Computed values

Cu2PtTi [Cmcm] by SevenNet-0 (machine-learned potential) => lowest Γ-point phonon frequency excluding acoustic modes (imaginary reported as negative) 47.96 cm⁻¹